PBEsol gives the Sn_Si defect (site 5 of 7) in Si11C (space group Pmm2) (1 of 44 replaced) a substitution energy of 0.81 eV.
rev-vdW-DF2 predicts that the Pd_S defect in SO3 (space group P2_1/c) (1 of 8 replaced) (remark: doubtful: two programs disagree under rev-vdW-DF2) has a substitution energy of 6.14 eV.
OFR2 gives the H_O defect (1-fold site) in tetragonal perovskite PbTiO3 (1 of 18 replaced) (remark: doubtful: it includes the strain energy of another functional's geometry) a substitution energy of 4.43 eV.
r²SCAN+SOC gives the Zn_Ta defect (6-fold site) in epsilon-TaN (space group P-62m) (1 of 18 replaced) a substitution energy of 3.87 eV.
r²SCAN predicts that the Zn_Tl defect (site 1 of 2) in RbTlBr3 (space group R-3) (1 of 6 replaced) has a substitution energy of 0.00 eV.
PET-MAD-S 1.6+D3(BJ) (machine-learned potential) predicts that the Sb_Te defect (site 2 of 3) in Cd3SeTe2 (space group P-4m2) (1 of 8 replaced) has a substitution energy of 1.53 eV.
r²SCAN+rVV10+SOC predicts that Ti substituting for Zr in Zr3Mo3N4 (space group R32) (1 in 12) (remark: doubtful: it includes the strain energy of another functional's geometry) has a substitution energy of -0.04 eV.
MACE-MPA-0 (machine-learned potential) gives Sb substituting for Bi in Ba4PBiO (space group I4mm) (1 in 5) a substitution energy of -0.27 eV.
r²SCAN+rVV10 gives Pd substituting for Pt in PtB (space group R-3m) (1 in 14) a substitution energy of 0.24 eV.
r²SCAN gives the Mg_Na defect (next to 3 As, 1 Li and 2 Na) in Cs2Na3LiAs2 (space group Pm) (1 of 12 replaced) a substitution energy of 0.46 eV.
HSE06 gives the Mn_Ru defect (14-fold site) in CaNb2Ru3 (space group P4/mmm) (1 of 12 replaced) a substitution energy of 1.96 eV.
HSE06 gives the Co_Ni defect in Nb3Ni (space group Pm-3n) (1 of 8 replaced) a substitution energy of 0.62 eV.
HSE06 predicts that the Ge_Sn defect (site 1 of 3) in Zn3Al2Sn3N8 (space group Pm) (1 of 6 replaced) has a substitution energy of -1.04 eV.
r²SCAN+SOC predicts that the In_Au defect (site 1 of 2) in Ba8RhAu4 (space group R-3m) (1 of 8 replaced) (remark: doubtful: it includes the strain energy of another functional's geometry) has a substitution energy of 0.99 eV.
rVV10 gives the Bi_Ta defect in TaMoS4 (space group R3m) (1 of 4 replaced) a substitution energy of 5.01 eV.
r²SCAN predicts that the O_N defect (3-fold site) in hexagonal W2N3 (1 of 24 replaced) (remark: doubtful: it includes the strain energy of another functional's geometry) has a substitution energy of -3.12 eV.